formula, space group, case, method, result
SnPbZn10, "I41/amd, no. 141", -, r²SCAN, average volume per atom 17.2 Å³ per atom
MgRbCsGeTe4, "C2, no. 5", -, G0W0 with the Bethe-Salpeter equation (from r2SCAN), G0W0-BSE energy of the first direct exciton 2.15 eV; calculated exciton binding energy included in the optical gap 0.62 eV
Cu4TlTeSe2, "P4/mmm, no. 123", (102) facet, r²SCAN, WF 4.78 eV
TaZr3O3NS4, "P21, no. 4", -, r²SCAN, magnetization M 0.00 Bohr magnetons per atom